First-principles data

Al4Ga4TeSe7 [P3m1, #156], +2% axial strain in the [11-20] direction by r²SCAN+D3(BJ)-ATM => E_strain 2.743 meV per atom, σ_uniaxial (tensile > 0) 1.692 GPa
MgAgCsTe2 [I-4m2, #119], +1.5% axial strain in the [100] direction by PET-OMat-S (machine-learned potential) => E_strain 0.921 meV per atom, σ_uniaxial (tensile > 0) 0.574 GPa
Ga2MgGeN4 [I-42m, #121], -1.5% axial strain in the [001] direction by BEEF-vdW => E_strain 1.067 meV per atom, σ_uniaxial (tensile > 0) -1.819 GPa
LaCuO2 [P63/mmc], +1% biaxial strain in the (0001) plane, other dimensions held by PET-MAD-S 1.6 (machine-learned potential) => E_strain 2.440 meV per atom, average of the two in-plane principal stresses (tension taken as positive) 2.137 GPa
ZrLiNaSe3 [C2/m, #12], (001) in-plane biaxial strain of +1.6% by DFT (PBEsol) => E_strain 3.044 meV per atom, average of the two in-plane principal stresses (tension taken as positive) 1.371 GPa
Pt2Mn3 [P4/mmm, #123], +1% axial strain in the [100] direction by PET-OMat-S (machine-learned potential) (remark: not the ground state) => E_strain 0.501 meV per atom, σ_uniaxial (tensile > 0) 1.114 GPa
MgZn3O4 [P-43m], -3% uniaxial strain along [001] by r2SCAN meta-GGA => E_strain 1.847 meV per atom, σ_uniaxial (tensile > 0) -1.540 GPa
Ca2LiPSe [P4/mmm, #123], (001) in-plane biaxial strain of -1.5% by PET-OMat-S (machine-learned potential) => E_strain 4.656 meV per atom, average of the two in-plane principal stresses (tension taken as positive) -1.965 GPa
rutile SnO2, ε = +3.6% along [001], all other strain components zero by DFT-LDA => E_strain 18.25 meV per atom, σ_uniaxial (tensile > 0) 13.69 GPa
ordered Mg0.4Zn0.6O [I4/mmm, #139], (001) in-plane biaxial strain of +3% by r2SCAN meta-GGA => E_strain 13.30 meV per atom, average of the two in-plane principal stresses (tension taken as positive) 6.958 GPa
ordered AlP0.5As0.5 [P-4m2, #115], -1.2% axial strain in the [001] direction by GFN1-xTB (tight binding) => E_strain 0.567 meV per atom, σ_uniaxial (tensile > 0) -0.694 GPa
CaBa2O3 [C2/c, #15], shear strain of +2.4% between the [001] and [010] directions by DFT (PBEsol) => E_strain 0.839 meV per atom, shearing stress (τ) 0.562 GPa
trigonal Se [P3121], -2.25% biaxial strain in the (10-10) plane by vdW-DF2 => E_strain 4.132 meV per atom, average of the two in-plane principal stresses (tension taken as positive) -0.930 GPa
SrTiO3 [R-3], +3% biaxial strain in the (10-10) plane, other dimensions held by DFT (PBEsol) => E_strain 19.02 meV per atom, average of the two in-plane principal stresses (tension taken as positive) 7.313 GPa
SnSi2Ge3 [I-4m2, #119], +1% axial strain in the [001] direction by r²SCAN-L => E_strain -0.773 meV per atom, σ_uniaxial (tensile > 0) 0.827 GPa
HgSe [Pnma, #62], (100) in-plane biaxial strain of -0.75% by r²SCAN+D3(BJ) => E_strain 0.615 meV per atom, average of the two in-plane principal stresses (tension taken as positive) -0.472 GPa